Computed values

According to r2SCAN, PdO2 (P42/mnm) has an unscreened Drude plasma energy of 3.10 eV, a minimum unscreened plasma energy over polarizations of 2.99 eV, a lowest plasmon frequency of 8.84 eV, a solar absorptance of an opaque sample of 63 %, a visible transmittance T_vis at a film thickness of 10 nm of 49 % and a spectral width of the hyperbolic regime of 0.00 eV.

At the r2SCAN level, Ba2InSn3 (Fmmm) shows an unscreened Drude plasma energy of 3.42 eV, a minimum unscreened plasma energy over polarizations of 1.82 eV, a lowest plasmon frequency of 10.22 eV, a solar absorptance of an opaque sample of 50 %, a visible transmittance T_vis at a film thickness of 10 nm of 32 % and a spectral width of the hyperbolic regime of 0.00 eV.

According to r2SCAN, RhGa5 (Cmcm) has an unscreened Drude plasma energy of 5.09 eV, a minimum unscreened plasma energy over polarizations of 3.66 eV, a lowest plasmon frequency of 14.66 eV, a plasmonic figure of merit −ε′/ε″ at 633 nm of 0.05, a solar absorptance of an opaque sample of 37 % and a visible transmittance T_vis at a film thickness of 10 nm of 16 %.

According to r2SCAN, Mn2Ru (Fd-3m) has an unscreened Drude plasma energy of 1.95 eV, a lowest plasmon frequency of 9.61 eV, a solar absorptance of an opaque sample of 39 %, a visible transmittance T_vis at a film thickness of 10 nm of 14 % and an average interband dielectric loss factor ε″ over the 800–2500 nm band of 51.

According to r2SCAN, YNi3Ga2 (P6/mmm) has an unscreened Drude plasma energy of 5.29 eV, a minimum unscreened plasma energy over polarizations of 3.64 eV, a lowest plasmon frequency of 15.69 eV, a plasmonic figure of merit −ε′/ε″ at 633 nm of 0.51, a solar absorptance of an opaque sample of 40 % and a visible transmittance T_vis at a film thickness of 10 nm of 44 %.

At the r2SCAN level, ScCrRh2 (P4/mmm) shows an unscreened Drude plasma energy of 3.86 eV, a minimum unscreened plasma energy over polarizations of 3.48 eV, a lowest plasmon frequency of 10.19 eV, a plasmonic figure of merit −ε′/ε″ at 633 nm of 0.13, a solar absorptance of an opaque sample of 39 % and a visible transmittance T_vis at a film thickness of 10 nm of 22 %.

According to r2SCAN, Ti5C4O (C2/m) has an unscreened Drude plasma energy of 4.64 eV, a minimum unscreened plasma energy over polarizations of 4.25 eV, a lowest plasmon frequency of 12.07 eV, a solar absorptance of an opaque sample of 52 %, a visible transmittance T_vis at a film thickness of 10 nm of 35 % and a spectral width of the hyperbolic regime of 0.00 eV.

At the r2SCAN level, Sc2Pt2CuZn (Ibam) shows an unscreened Drude plasma energy of 4.28 eV, a minimum unscreened plasma energy over polarizations of 3.62 eV, a lowest plasmon frequency of 12.03 eV, a plasmonic figure of merit −ε′/ε″ at 633 nm of 0.13, a solar absorptance of an opaque sample of 39 % and a visible transmittance T_vis at a film thickness of 10 nm of 24 %.